zircon-type lutetium(III) phosphate in No. 141 by r2SCAN+rVV10 -> E_coh 6.57 eV/atom